First-principles data

cyclo-CH(O)CH2CH2CHCHCH adsorbed on Mo(110) by RPBE//rev-vdW-DF2 (remark: the same calculation in rev-vdW-DF2 missed its lab check) → formation energy taking H2O(g), CH4(g) and H2(g) as reference states 6.17 eV
MoCp adsorbed on Si-terminated Mo3Si(110) by rev-vdW-DF2 (remark: this method missed its lab check) → E_form (ref. Mo(s), CH4(g), H2(g)) 4.22 eV
interstitial H near the Al2O3/GaN(0001) interface, 3.7 Å into the amorphous Al2O3 from interface 1, the Ga face, (0001), of GaN against Al2O3, bonded to 1 O at charge +1, bonded to 1 Al at charge -1, Fermi level at the VBM of GaN, against H2 molecules by r2SCAN meta-GGA (remark: one site in one model; not checked against measurements) → formation energy for a defect charge of 0 2.29 eV, formation energy for a defect charge of -1 2.83 eV
Mo((CH3)3CNH)(NH) adsorbed on Mo/N-terminated β-Mo2N(001) by r²SCAN+rVV10//rev-vdW-DF2 (remark: the same calculation in rev-vdW-DF2 missed its lab check) → formation energy ΔEf with respect to solid molybdenum and gaseous CH4, NH3 and H2 1.54 eV
interstitial H near the interface of SiO2 on Si(001) under 1.5% biaxial tension, 5.5 Å into the amorphous SiO2 from interface 1, bonded to 1 O at charge +1, bonded to 1 Si at charge -1, Fermi level at the VBM of Si, against H2 molecules by HISS (remark: one site in one model; not checked against measurements) → formation energy for a defect charge of +1 0.79 eV, formation energy for a defect charge of 0 2.44 eV, formation energy for a defect charge of -1 2.72 eV
cyclo[CH2CHCHCHCHCH] adsorbed on Ru(0001) precovered with 9.8 O per nm², 1.02 nm² cell by rev-vdW-DF2 (remark: this method missed its lab check on clean surfaces; an adsorbed state may be short-lived) → ΔEf [CH4(g)/H2(g) reference] 5.00 eV, adsorption energy relative to that on the clean surface (positive = destabilized) 1.08 eV
CH3O adsorbed on Al-terminated Al3Ti(110) by optB88-vdW//rev-vdW-DF2 (remark: the same calculation in rev-vdW-DF2 missed its lab check) → formation energy taking CH4(g), H2O(g) and H2(g) as reference states -0.40 eV
Al(N(CH3)2)(Me-amd) adsorbed on Al/Co-terminated CoAl(110), Me-amd: N,N'-dimethylacetamidinate by r²SCAN+rVV10//rev-vdW-DF2 (remark: the same calculation in rev-vdW-DF2 missed its lab check; the slab's lower magnetic state isn't used) → formation energy ΔEf with respect to solid aluminum and gaseous CH4, NH3 and H2 3.30 eV
SiFI2/MoSi2(10-11) (hexagonal phase, Si termination) by optB88-vdW//rev-vdW-DF2 (remark: the same calculation in rev-vdW-DF2 missed its lab check; an adsorbate has partly split) → ΔEf [HF(g)/SiH4(g)/HI(g)/H2(g) reference] -3.81 eV
surface-bound IrF on IrSi (011) in the b < a < c axis setting, Si-terminated by rev-vdW-DF2 (remark: this method missed its lab check) → E_form (ref. Ir(s), HF(g), H2(g)) 0.63 eV
chlorine interstitial defect in amorphous In-Ga-Zn oxide of metal composition In:Ga:Zn = 2:2:1, at a site where it rests at charge -1 as a chloride ion, with Cl bonded to Ga at 2.30 Å, In at 2.64 Å, In at 2.80 Å, Fermi level at the conduction band minimum, against ½Cl2 by DD-PBE0 (remark: a learned potential made the glass; not checked against measurements; one site in one model) → energy of formation for charge state -1 -1.29 eV
N on O's site in amorphous In-Zn oxide (In:Zn = 5:1), at an O site originally bonded to Zn at 1.90 Å, In at 2.09 Å, In at 2.22 Å, Fermi level at the conduction band minimum, against ½N2 and ½O2 by HISS (remark: a learned potential made the glass; not checked against measurements, and a related check on crystals missed; one site in one model) → energy of formation for charge state +1 5.11 eV, energy of formation for charge state -1 4.76 eV